Calculated properties

The (100) surface of YSc2Al2N5 (C2/m) (4.6 Å film) was studied in GGA-PBE, where its mean NN distance equals 1.915 Å, its slab thickness d between the centres of the outermost atoms equals 3.390 Å and its shortest interatomic contact equals 1.806 Å.